DFT results

1. PtLa4PSe2 (P2/m): r2SCAN+rVV10 imaginary part of the interband dielectric function at 0.5 eV 33, imaginary part of the interband dielectric function at 0.75 eV 19, imaginary part of the interband dielectric function at 1 eV 12, imaginary part of the interband dielectric function at 1.25 eV 6.9, imaginary part of the interband dielectric function at 1.5 eV 6.6, imaginary part of the interband dielectric function at 2 eV 2.8
2. Sc-Rh-Ag compound Sc$_2$RhAg (P4/mmm): DFT-r2SCAN imaginary part of the interband dielectric function at 3 eV 9.7, imaginary part of the interband dielectric function at 5 eV 7.8
3. Sc-Ir-Au compound Sc$_5$IrAu$_2$ (Pbam): DFT-r2SCAN imaginary part of the interband dielectric function at 0.5 eV 49, imaginary part of the interband dielectric function at 0.75 eV 38, imaginary part of the interband dielectric function at 1 eV 29, imaginary part of the interband dielectric function at 1.25 eV 26, imaginary part of the interband dielectric function at 1.5 eV 23, imaginary part of the interband dielectric function at 2 eV 17
4. barium titanium oxide Ba$_3$Ti$_2$O$_6$ (I4/mmm): r2SCAN+U imaginary part of the interband dielectric function at 0.5 eV 5.3, imaginary part of the interband dielectric function at 0.75 eV 3.5, imaginary part of the interband dielectric function at 1 eV 3.6, imaginary part of the interband dielectric function at 1.25 eV 2.7, imaginary part of the interband dielectric function at 1.5 eV 1.9, imaginary part of the interband dielectric function at 2 eV 2.4
5. Sc-Hf-Zr compound ScHf$_3$Zr$_2$ (P-62m): DFT-r2SCAN imaginary part of the interband dielectric function at 3 eV 18, imaginary part of the interband dielectric function at 5 eV 6.9
6. tantalum nickel boride TaNiB (P2$_1$/m): DFT-r2SCAN imaginary part of the interband dielectric function at 0.5 eV 39, imaginary part of the interband dielectric function at 0.75 eV 28, imaginary part of the interband dielectric function at 1 eV 27, imaginary part of the interband dielectric function at 1.25 eV 26, imaginary part of the interband dielectric function at 1.5 eV 29, imaginary part of the interband dielectric function at 2 eV 26
7. Sr-Pt-In compound Sr$_2$Pt$_2$In (C2/c): DFT-r2SCAN imaginary part of the interband dielectric function at 0.5 eV 58, imaginary part of the interband dielectric function at 0.75 eV 36, imaginary part of the interband dielectric function at 1 eV 35, imaginary part of the interband dielectric function at 1.25 eV 29, imaginary part of the interband dielectric function at 1.5 eV 21, imaginary part of the interband dielectric function at 2 eV 15
8. Mg-Zn-Al compound Mg$_5$Zn$_2$Al (P6$_3$/mmc): DFT-r2SCAN imaginary part of the interband dielectric function at 3 eV 7.5, imaginary part of the interband dielectric function at 5 eV 1.4